| formula | system | functional | remark | result |
|---|---|---|---|---|
| amorphous hydrogenated silicon carbide (a-SiC:H) containing 42 at.% hydrogen (Si40C44H60 model) | reaction Si-CH3 + HBr → Si-Br + CH4 of one molecule with one Si-CH3 bond, at one 1.87 Å bond picked for a low transition state, with the attacked Si bonded to 1 H and 3 C, and the leaving C to 3 H and 1 Si at angles of 107°, 112° and 114° to the bond, with the molecule beside it, before it reacts | r2SCAN+rVV10 | the glass is a bond-switching model | distance from the attacked Si to the leaving C 1.88 Å; distance from the attacked Si to the molecule's Br 3.38 Å; distance from the molecule's Br to the transferred H 1.43 Å; distance from the leaving C to the transferred H 2.81 Å |
| organosilicate glass (SiCOH) with one methyl group to each Si (modelled as Si22C22O33H66) | reaction Si-CH3 + HBr → Si-Br + CH4 of one molecule with one Si-CH3 bond, at one 1.84 Å bond picked for a low transition state, with the attacked Si bonded to 3 O and 1 C, and the leaving C to 3 H and 1 Si at angles of 111°, 111° and 112° to the bond, with the molecule beside it, before it reacts | r2SCAN+rVV10 | the glass is a bond-switching model | distance from the attacked Si to the leaving C 1.83 Å; distance from the attacked Si to the molecule's Br 3.89 Å; distance from the molecule's Br to the transferred H 1.47 Å; distance from the leaving C to the transferred H 3.24 Å |
| OSG network (SiCOH) of composition Si32C16O48H32 whose bridging units are 25% CH2 | reaction Si-C + H2S → Si-SH + H-C of one molecule with one Si-C bond, pre-reactive complex, one typical scissile bond (1.84 Å), attack at Si bearing 3 O and 1 C, leaving-group C attached to 2 H and 2 Si at 110°, 110° and 110° to the scissile bond | r2SCAN+rVV10 | the glass is a bond-switching model | distance from the attacked Si to the leaving C 1.84 Å; distance from the attacked Si to the molecule's S 5.89 Å; distance from the molecule's S to the transferred H 1.34 Å; distance from the leaving C to the transferred H 4.40 Å |
| SiOCN (amorphous, 11 at% H, model formula Si40O40N18C10H14) | reaction Si-C + HCl → Si-Cl + H-C of one molecule with one Si-C bond, product state for one representative 1.88 Å Si–C bond, attacked Si initially coordinated by 2 O and 2 C, leaving C by 2 H and 2 Si at 106°, 107° and 120° to that bond | r2SCAN+rVV10 | the glass is a bond-switching model | distance from the attacked Si to the leaving C 3.44 Å; distance from the attacked Si to the molecule's Cl 2.06 Å; distance from the molecule's Cl to the transferred H 2.28 Å; distance from the leaving C to the transferred H 1.07 Å |